Simulation summary

At the r2SCAN level, CoCaLiH6 [F-43m, No. 216] ((110) in-plane biaxial strain of +2%) (remark: without LO-TO splitting) shows a maximum zone-center phonon frequency (no LO-TO splitting) of 1896 cm^-1.
At the PBEsol level, Os2Ca2Ge2C [C2/m, No. 12] shows an atomic volume of 17.8 Å^3/atom.